First-principles data

surface reaction N2H4(ads) + O(ads) → NH2NH(ads) + OH(ads) on Mo(111) / optB88-vdW//rev-vdW-DF2 (remark: the same calculation in rev-vdW-DF2 missed its lab check) / activation energy relative to the separately adsorbed reactants 0.07 eV
reaction Ir(Me-amd)* + H* → Ir* + HMe-amd* on Al/Ir-terminated IrAl(110), HMe-amd: N,N'-dimethylacetamidine, Me-amd: N,N'-dimethylacetamidinate / RPBE//rev-vdW-DF2 / activation energy relative to the separately adsorbed reactants 1.69 eV
the reaction Ru(dmpd)* + H* → Ru* + Hdmpd* on Ru(0001), Hdmpd: 2,4-dimethyl-1,3-pentadiene, dmpd: 2,4-dimethylpentadienyl / RPBE//rev-vdW-DF2 (remark: the saddle is only one stage's, and another may be higher; DFT didn't follow the whole path) / activation energy relative to the separately adsorbed reactants 1.57 eV
surface reaction RhCl(PF3)2(ads) + Si(ads) → Rh(PF3)2(ads) + SiCl(ads) on Rh(211) / r²SCAN+rVV10//rev-vdW-DF2 (remark: the same calculation in rev-vdW-DF2 missed its lab check; a bond is so stretched that an adsorbate may be little more than its pieces; the barrier may be far too high, as the path may not begin at the reactant's lowest pose; only an estimate, as no saddle converged; the slab's lower magnetic state isn't used; further bonds break past the saddle) / activation energy relative to the separately adsorbed reactants 1.33 eV
surface reaction CH3C(O)NC(ads) + O(ads) → CH2C(O)NC(ads) + OH(ads) on Ni(111) / optB88-vdW//rev-vdW-DF2 (remark: the same calculation in rev-vdW-DF2 missed its lab check) / activation energy relative to the separately adsorbed reactants 1.26 eV
surface reaction CH2CH(CH)O(ads) + O(ads) → CHCH(CH)O(ads) + OH(ads) on Ir(211) / rev-vdW-DF2 (remark: this method missed its lab check) / activation energy relative to the separately adsorbed reactants 1.58 eV
surface reaction AlH(CH3)2Br* + TaBr4* ⟶ Ta(CH3)Br4* + AlH(CH3)Br* on the Al-terminated Al3Ta(110) slab / optB88-vdW//rev-vdW-DF2 (remark: the same calculation in rev-vdW-DF2 missed its lab check; a lower path, on which other bonds change too, may exist; only an estimate, as no saddle converged) / activation energy relative to the separately adsorbed reactants 2.25 eV
reaction Co(iPr-amd)2* + H* → Co(iPr-amd)* + HiPr-amd* on Co(0001), HiPr-amd: N,N'-diisopropylacetamidine, iPr-amd: N,N'-diisopropylacetamidinate / rev-vdW-DF2 (remark: this method missed its lab check; the saddle is only one stage's, and another may be higher; the barrier may be far too high, as the path may not begin at the reactant's lowest pose; DFT didn't follow the whole path) / activation energy relative to the separately adsorbed reactants 2.20 eV
Si2H6(a) + F(a) → SiH3SiH2(a) + HF(a) on tetragonal MoSi2(112) (Si-terminated) / rev-vdW-DF2 (remark: this method missed its lab check; a lower path, on which other bonds change too, may exist) / activation energy relative to the separately adsorbed reactants 1.86 eV
reaction Cu(cod)* + O* → Cu(cyclo[CH2CH2CHCHCH2CHCHCH])* + OH* on Cu(111), cod: 1,5-cyclooctadiene / RPBE//rev-vdW-DF2 (remark: a lower minimum lies just before the saddle) / activation energy relative to the separately adsorbed reactants 0.83 eV
formation of HI* and OH* from H2O* and I* on the Si-terminated (011) facet of PtSi (unit cell with b < a < c) / rev-vdW-DF2 (remark: this method missed its lab check) / activation energy relative to the separately adsorbed reactants 0.42 eV
reaction Ti(N(CH3)2)* + H* → Ti* + HN(CH3)2* on Al-terminated Al3Ti(110) / RPBE//rev-vdW-DF2 (remark: the program warned about an electronic state; a lower minimum lies just before the saddle) / activation energy relative to the separately adsorbed reactants 1.40 eV
surface reaction TaF5* + SiI3* ⟶ TaF4* + SiFI3* on the Si-terminated TaSi2(10-12) slab / rev-vdW-DF2 (remark: this method missed its lab check; further bonds break past the saddle) / activation energy relative to the separately adsorbed reactants 0.73 eV
reaction Mo(N(CH3)2)4* + H* → Mo(N(CH3)2)3* + HN(CH3)2* on Mo/N-terminated β-Mo2N(001) / rev-vdW-DF2 (remark: this method missed its lab check; a lower path, on which other bonds change too, may exist) / activation energy relative to the separately adsorbed reactants 1.22 eV
reaction NH3* + O* → NH2* + OH* on the Co/Si-terminated CoSi2(110) surface / rev-vdW-DF2 (remark: this method missed its lab check; the saddle has no imaginary mode on a rigid slab) / activation energy relative to the separately adsorbed reactants 0.80 eV
reaction TiF4* + SiCl3* → TiF3* + SiCl3F* on Si-terminated C49-TiSi2(021) (axes a < c < b) / r²SCAN+rVV10//rev-vdW-DF2 (remark: the same calculation in rev-vdW-DF2 missed its lab check; the saddle is only one stage's, and another may be higher; DFT didn't follow the whole path) / activation energy relative to the separately adsorbed reactants 0.72 eV
the reaction NH2* + O* → NH* + OH* on Al/Sc-terminated Al3Sc(111) / rev-vdW-DF2 (remark: this method missed its lab check) / activation energy relative to the separately adsorbed reactants 1.03 eV
WCl5* + SiH3* → WCl4* + SiH3Cl* on tetragonal WSi2(112) (Si termination) / RPBE//rev-vdW-DF2 (remark: the saddle is mainly another motion than the bond's breaking; a reactant or product has no intact minimum; further bonds break past the saddle) / activation energy relative to the separately adsorbed reactants 0.65 eV
surface reaction WOCl4(ads) + B(ads) → WOCl3(ads) + BCl(ads) on W(110) / optB88-vdW//rev-vdW-DF2 (remark: the same calculation in rev-vdW-DF2 missed its lab check; the barrier may be far too high, as the path may not begin at the reactant's lowest pose) / activation energy relative to the separately adsorbed reactants 0.64 eV
the reaction MoF5* + SiH3* → MoF4* + SiH3F* on Si-terminated Mo3Si(110) / optB88-vdW//rev-vdW-DF2 (remark: the same calculation in rev-vdW-DF2 missed its lab check) / activation energy relative to the separately adsorbed reactants 0.49 eV
CH3CH(CH3)O* + NH3* → CH3CH(CH3)OH* + NH2* on TiN(100) (N/Ti termination) / optB88-vdW//rev-vdW-DF2 (remark: the same calculation in rev-vdW-DF2 missed its lab check; the saddle has no imaginary mode on a rigid slab; the top lies below the separated reactants or products) / activation energy relative to the separately adsorbed reactants 0.77 eV
the reaction Co(tmeda)Cl2* + SiI3* → Co(tmeda)Cl* + SiClI3* on Co/Si-terminated CoSi(100), tmeda: tetramethylethylenediamine / optB88-vdW//rev-vdW-DF2 (remark: the same calculation in rev-vdW-DF2 missed its lab check; close to its periodic image, so may depend on the cell's size; the barrier may be too low, as DFT didn't follow the whole path; the barrier may be far too high, as the path may not begin at the reactant's lowest pose) / activation energy relative to the separately adsorbed reactants 1.68 eV